{"compound": "dolomite-type SrMg(CO3)2", "method": "DFT (r2SCAN)", "highest phonon frequency ω_max [cm⁻¹]": 1579, "maximum longitudinal phonon frequency at the Gamma point [cm⁻¹]": 1579, "phonon band centre [cm⁻¹]": 556, "Debye temperature from the mean lattice vibrational frequency [K]": 1066, "width of the widest forbidden frequency range between phonon bands [cm⁻¹]": 315, "vibrational energy at 0 K [meV per atom]": 103.3}
{"compound": "CsLiSO3·2H2O", "space_group": "Cm", "method": "DFT (r2SCAN)", "highest phonon frequency ω_max [cm⁻¹]": 3464, "maximum longitudinal phonon frequency at the Gamma point [cm⁻¹]": 3464, "phonon band centre [cm⁻¹]": 814, "Debye temperature from the mean lattice vibrational frequency [K]": 1562, "width of the widest forbidden frequency range between phonon bands [cm⁻¹]": 1602, "vibrational energy at 0 K [meV per atom]": 151.4}
{"compound": "BaGd2Te4", "space_group": "#62", "method": "r2SCAN+rVV10", "highest phonon frequency ω_max [cm⁻¹]": 169, "maximum longitudinal phonon frequency at the Gamma point [cm⁻¹]": 167, "phonon band centre [cm⁻¹]": 93, "Debye temperature from the mean lattice vibrational frequency [K]": 178, "width of the widest forbidden frequency range between phonon bands [cm⁻¹]": 0, "vibrational energy at 0 K [meV per atom]": 17.3}
{"compound": "NiCrF6", "space_group": "R-3", "method": "r2SCAN+U", "highest phonon frequency ω_max [cm⁻¹]": 706, "maximum longitudinal phonon frequency at the Gamma point [cm⁻¹]": 706, "phonon band centre [cm⁻¹]": 318, "Debye temperature from the mean lattice vibrational frequency [K]": 610, "width of the widest forbidden frequency range between phonon bands [cm⁻¹]": 19, "vibrational energy at 0 K [meV per atom]": 59.1}
{"compound": "Sr2CaSe3", "space_group": "#71", "method": "r2SCAN+rVV10", "highest phonon frequency ω_max [cm⁻¹]": 236, "maximum longitudinal phonon frequency at the Gamma point [cm⁻¹]": 236, "phonon band centre [cm⁻¹]": 130, "Debye temperature from the mean lattice vibrational frequency [K]": 250, "width of the widest forbidden frequency range between phonon bands [cm⁻¹]": 0, "vibrational energy at 0 K [meV per atom]": 24.2}
{"compound": "Cu3VSe4", "space_group": "P-43m", "method": "DFT (r2SCAN)", "highest phonon frequency ω_max [cm⁻¹]": 359, "maximum longitudinal phonon frequency at the Gamma point [cm⁻¹]": 353, "phonon band centre [cm⁻¹]": 175, "Debye temperature from the mean lattice vibrational frequency [K]": 335, "width of the widest forbidden frequency range between phonon bands [cm⁻¹]": 108, "vibrational energy at 0 K [meV per atom]": 32.5}
{"compound": "Cd3Te2Se", "space_group": "#9", "method": "r2SCAN+rVV10", "highest phonon frequency ω_max [cm⁻¹]": 191, "maximum longitudinal phonon frequency at the Gamma point [cm⁻¹]": 191, "phonon band centre [cm⁻¹]": 108, "Debye temperature from the mean lattice vibrational frequency [K]": 208, "width of the widest forbidden frequency range between phonon bands [cm⁻¹]": 9, "vibrational energy at 0 K [meV per atom]": 20.1}
{"compound": "CH3NH3F", "space_group": "#160", "method": "r2SCAN+rVV10", "highest phonon frequency ω_max [cm⁻¹]": 3132, "phonon band centre [cm⁻¹]": 1323, "Debye temperature from the mean lattice vibrational frequency [K]": 2538, "width of the widest forbidden frequency range between phonon bands [cm⁻¹]": 1143, "vibrational energy at 0 K [meV per atom]": 246.0, "constant-volume specific heat (Cv, 298 K) [kJ/(kg K)]": 1.56}
{"compound": "K3Cu3P2", "space_group": "R-3m", "method": "DFT (r2SCAN)", "highest phonon frequency ω_max [cm⁻¹]": 384, "maximum longitudinal phonon frequency at the Gamma point [cm⁻¹]": 384, "phonon band centre [cm⁻¹]": 154, "Debye temperature from the mean lattice vibrational frequency [K]": 296, "width of the widest forbidden frequency range between phonon bands [cm⁻¹]": 106, "vibrational energy at 0 K [meV per atom]": 28.7}
{"compound": "LiHSO4", "space_group": "#14", "method": "r2SCAN+rVV10", "highest phonon frequency ω_max [cm⁻¹]": 3067, "maximum longitudinal phonon frequency at the Gamma point [cm⁻¹]": 3067, "phonon band centre [cm⁻¹]": 678, "Debye temperature from the mean lattice vibrational frequency [K]": 1300, "width of the widest forbidden frequency range between phonon bands [cm⁻¹]": 1598, "vibrational energy at 0 K [meV per atom]": 126.0}
{"compound": "KHC2O4", "space_group": "#14", "method": "r2SCAN+rVV10", "highest phonon frequency ω_max [cm⁻¹]": 2388, "maximum longitudinal phonon frequency at the Gamma point [cm⁻¹]": 2388, "phonon band centre [cm⁻¹]": 699, "Debye temperature from the mean lattice vibrational frequency [K]": 1341, "width of the widest forbidden frequency range between phonon bands [cm⁻¹]": 433, "vibrational energy at 0 K [meV per atom]": 130.0}
{"compound": "W3O6(P2O7)", "space_group": "#11", "method": "r2SCAN+U", "remark": "has imaginary modes; may be too low, without LO-TO splitting", "highest phonon frequency ω_max [cm⁻¹]": 1191}
{"compound": "Mn5Fe", "space_group": "#65", "method": "DFT (r2SCAN)", "highest phonon frequency ω_max [cm⁻¹]": 283, "phonon band centre [cm⁻¹]": 187, "Debye temperature from the mean lattice vibrational frequency [K]": 359, "width of the widest forbidden frequency range between phonon bands [cm⁻¹]": 0, "vibrational energy at 0 K [meV per atom]": 34.8, "constant-volume specific heat (Cv, 298 K) [kJ/(kg K)]": 0.421}
{"compound": "CaZrV2O8", "space_group": "#119", "method": "DFT (r2SCAN)", "highest phonon frequency ω_max [cm⁻¹]": 982, "maximum longitudinal phonon frequency at the Gamma point [cm⁻¹]": 979, "phonon band centre [cm⁻¹]": 398, "Debye temperature from the mean lattice vibrational frequency [K]": 764, "width of the widest forbidden frequency range between phonon bands [cm⁻¹]": 230, "vibrational energy at 0 K [meV per atom]": 74.0}
{"compound": "MgV2O6", "space_group": "#38", "method": "DFT (r2SCAN)", "highest phonon frequency ω_max [cm⁻¹]": 1106, "maximum longitudinal phonon frequency at the Gamma point [cm⁻¹]": 1106, "phonon band centre [cm⁻¹]": 419, "Debye temperature from the mean lattice vibrational frequency [K]": 805, "width of the widest forbidden frequency range between phonon bands [cm⁻¹]": 198, "vibrational energy at 0 K [meV per atom]": 78.0}
{"compound": "Zn2(SeO3)F2", "space_group": "#62", "method": "DFT (r2SCAN)", "highest phonon frequency ω_max [cm⁻¹]": 848, "phonon band centre [cm⁻¹]": 313, "Debye temperature from the mean lattice vibrational frequency [K]": 601, "width of the widest forbidden frequency range between phonon bands [cm⁻¹]": 112, "vibrational energy at 0 K [meV per atom]": 58.3, "constant-volume specific heat (Cv, 298 K) [kJ/(kg K)]": 0.545}
{"compound": "double perovskite LiLa2MoO6", "method": "r2SCAN+U", "highest phonon frequency ω_max [cm⁻¹]": 715, "phonon band centre [cm⁻¹]": 313, "Debye temperature from the mean lattice vibrational frequency [K]": 600, "width of the widest forbidden frequency range between phonon bands [cm⁻¹]": 29, "vibrational energy at 0 K [meV per atom]": 58.1, "constant-volume specific heat (Cv, 298 K) [kJ/(kg K)]": 0.422}
{"compound": "Ba3VS5", "space_group": "#62", "method": "r2SCAN+rVV10", "highest phonon frequency ω_max [cm⁻¹]": 503, "maximum longitudinal phonon frequency at the Gamma point [cm⁻¹]": 502, "phonon band centre [cm⁻¹]": 173, "Debye temperature from the mean lattice vibrational frequency [K]": 332, "width of the widest forbidden frequency range between phonon bands [cm⁻¹]": 176, "vibrational energy at 0 K [meV per atom]": 32.2}
{"compound": "CoNi7", "space_group": "#187", "method": "DFT (r2SCAN)", "highest phonon frequency ω_max [cm⁻¹]": 291, "phonon band centre [cm⁻¹]": 196, "Debye temperature from the mean lattice vibrational frequency [K]": 377, "width of the widest forbidden frequency range between phonon bands [cm⁻¹]": 0, "vibrational energy at 0 K [meV per atom]": 36.5, "constant-volume specific heat (Cv, 298 K) [kJ/(kg K)]": 0.393}
{"compound": "C2H7NS", "space_group": "#9", "method": "r2SCAN+rVV10", "highest phonon frequency ω_max [cm⁻¹]": 3088, "phonon band centre [cm⁻¹]": 1294, "Debye temperature from the mean lattice vibrational frequency [K]": 2482, "width of the widest forbidden frequency range between phonon bands [cm⁻¹]": 1123, "vibrational energy at 0 K [meV per atom]": 240.6, "constant-volume specific heat (Cv, 298 K) [kJ/(kg K)]": 1.17}
{"compound": "CaLaIrO6", "space_group": "#163", "method": "DFT (r2SCAN)", "remark": "has imaginary modes; may be too low, without LO-TO splitting", "highest phonon frequency ω_max [cm⁻¹]": 752}
{"compound": "4H-BaRhO3", "method": "DFT (r2SCAN)", "remark": "has imaginary modes; may be too low, without LO-TO splitting", "highest phonon frequency ω_max [cm⁻¹]": 623}
{"compound": "As2TeSe2", "space_group": "C2/m", "method": "r2SCAN+rVV10", "highest phonon frequency ω_max [cm⁻¹]": 247, "maximum longitudinal phonon frequency at the Gamma point [cm⁻¹]": 246, "phonon band centre [cm⁻¹]": 127, "Debye temperature from the mean lattice vibrational frequency [K]": 243, "width of the widest forbidden frequency range between phonon bands [cm⁻¹]": 0, "vibrational energy at 0 K [meV per atom]": 23.5}
{"compound": "MnTi2F9", "space_group": "#12", "method": "r2SCAN+U", "remark": "has imaginary modes; may be too low, without LO-TO splitting", "highest phonon frequency ω_max [cm⁻¹]": 689}
{"compound": "HgGa4As4Se", "space_group": "#160", "method": "r2SCAN+rVV10", "highest phonon frequency ω_max [cm⁻¹]": 284, "maximum longitudinal phonon frequency at the Gamma point [cm⁻¹]": 283, "phonon band centre [cm⁻¹]": 166, "Debye temperature from the mean lattice vibrational frequency [K]": 319, "width of the widest forbidden frequency range between phonon bands [cm⁻¹]": 0, "vibrational energy at 0 K [meV per atom]": 30.9}
{"compound": "KHg(CN)2I", "space_group": "#63", "method": "r2SCAN+rVV10", "highest phonon frequency ω_max [cm⁻¹]": 2241, "phonon band centre [cm⁻¹]": 366, "Debye temperature from the mean lattice vibrational frequency [K]": 702, "width of the widest forbidden frequency range between phonon bands [cm⁻¹]": 1802, "vibrational energy at 0 K [meV per atom]": 68.1, "constant-volume specific heat (Cv, 298 K) [kJ/(kg K)]": 0.348}
{"compound": "monoclinic InSe", "method": "r2SCAN+rVV10", "highest phonon frequency ω_max [cm⁻¹]": 227, "phonon band centre [cm⁻¹]": 126, "Debye temperature from the mean lattice vibrational frequency [K]": 242, "width of the widest forbidden frequency range between phonon bands [cm⁻¹]": 9, "vibrational energy at 0 K [meV per atom]": 23.5, "constant-volume specific heat (Cv, 298 K) [kJ/(kg K)]": 0.248, "lab value": "InSe (hexagonal): Debye temperature 190 K"}
{"compound": "T2-MgAl2C2", "method": "DFT (r2SCAN)", "highest phonon frequency ω_max [cm⁻¹]": 839, "maximum longitudinal phonon frequency at the Gamma point [cm⁻¹]": 839, "phonon band centre [cm⁻¹]": 434, "Debye temperature from the mean lattice vibrational frequency [K]": 832, "width of the widest forbidden frequency range between phonon bands [cm⁻¹]": 0, "vibrational energy at 0 K [meV per atom]": 80.6}
{"compound": "La3Re2O10", "space_group": "#12", "method": "DFT (r2SCAN)", "highest phonon frequency ω_max [cm⁻¹]": 794, "phonon band centre [cm⁻¹]": 337, "Debye temperature from the mean lattice vibrational frequency [K]": 646, "width of the widest forbidden frequency range between phonon bands [cm⁻¹]": 0, "vibrational energy at 0 K [meV per atom]": 62.6, "constant-volume specific heat (Cv, 298 K) [kJ/(kg K)]": 0.308}
{"compound": "CaZn5", "space_group": "#191", "method": "DFT (r2SCAN)", "highest phonon frequency ω_max [cm⁻¹]": 254, "phonon band centre [cm⁻¹]": 138, "Debye temperature from the mean lattice vibrational frequency [K]": 265, "width of the widest forbidden frequency range between phonon bands [cm⁻¹]": 0, "vibrational energy at 0 K [meV per atom]": 25.7, "constant-volume specific heat (Cv, 298 K) [kJ/(kg K)]": 0.391}
{"compound": "La4AsP2N", "space_group": "Cmcm", "method": "r2SCAN+rVV10", "remark": "has imaginary modes; may be too low, without LO-TO splitting", "highest phonon frequency ω_max [cm⁻¹]": 472}
{"compound": "KLi2BO3", "space_group": "#62", "method": "DFT (r2SCAN)", "highest phonon frequency ω_max [cm⁻¹]": 1396, "maximum longitudinal phonon frequency at the Gamma point [cm⁻¹]": 1396, "phonon band centre [cm⁻¹]": 468, "Debye temperature from the mean lattice vibrational frequency [K]": 897, "width of the widest forbidden frequency range between phonon bands [cm⁻¹]": 273, "vibrational energy at 0 K [meV per atom]": 86.9}